{"formula": "LaI3", "case": "sheet", "xc": "r2SCAN", "hole conductivity effective mass (directional harmonic mean) [mₑ]": 0.481}
{"formula": "xenon (Xe)", "sg": "P63/mmc", "case": "at 4.5 GPa", "xc": "EV93", "hole conductivity effective mass (directional harmonic mean) [mₑ]": 1.028}
{"formula": "CV2", "sg": "P-3m1", "case": "+1% biaxial strain in the (11-20) plane", "xc": "r2SCAN", "remark": "doubtful: the average over energy may be far from the value at the Fermi level itself, and can even change the other way", "near-Fermi-level density of states (DOS, window half-width ≈ 0.2 eV) [states/eV per atom]": 0.413}
{"formula": "TaRh2", "sg": "Cmmm", "case": "+1.5% biaxial strain in the (100) plane", "xc": "PBEsol", "average volume per atom [Å3/atom]": 15.0}
{"formula": "Mn2CoInN", "sg": "P4/mmm", "case": "-2% biaxial strain in the (001) plane", "xc": "PBEsol", "near-Fermi-level density of states (DOS, window half-width ≈ 0.2 eV) [states/eV per atom]": 0.845, "spin polarization around the Fermi energy [%]": -20.08, "largest atomic spin magnetic moment [Bohr magnetons]": 1.522, "average in-plane normal stress (+ tensile, − compressive) [GPa]": -10.19}
{"formula": "Sn6S2PoTe3", "sg": "C2/m", "case": "+0.75% uniaxial strain along [010]", "xc": "PBEsol", "average volume per atom [Å3/atom]": 28.9}
{"formula": "Ba6Mn2N6O", "sg": "R-3", "xc": "PBEsol", "elastic constant C33 [GPa]": 84.43, "elastic constant C44 [GPa]": 23.98, "largest atomic spin magnetic moment [Bohr magnetons]": 0.435, "polycrystalline Poisson's ratio ν (Hill average)": 0.278, "isotropic aggregate VP [km s⁻¹]": 4.179, "polycrystalline transverse sound velocity [km s⁻¹]": 2.316}
{"formula": "Co2PtSiGe", "sg": "Amm2", "case": "at 2 GPa", "xc": "PBEsol+DMFT", "largest paramagnetic-state d-shell local moment at long times [Bohr magnetons]": 0.412, "largest instantaneous d-electron local moment [Bohr magnetons]": 1.445, "mass enhancement factor": 1.706}
{"formula": "Hf2FeN", "sg": "P63/mmc", "xc": "HSE06", "near-Fermi-level density of states (DOS, window half-width ≈ 0.2 eV) [states/eV per atom]": 0.262, "spin polarization around the Fermi energy [%]": 41.85, "largest atomic spin magnetic moment [Bohr magnetons]": 2.307}
{"formula": "Ta3Co7FeAl", "sg": "P3m1", "xc": "SevenNet-0 (machine-learned potential)", "lowest optical phonon frequency at Γ (imaginary shown as negative) [cm-1]": 35.11}
{"formula": "W2Ir3Co3", "sg": "P-6m2", "xc": "PBEsol", "net magnetization [μB/atom]": 0.17}
{"formula": "HfNb2N", "sg": "P4/nmm", "xc": "r2SCAN-L", "heat of formation [eV atom⁻¹]": -0.89}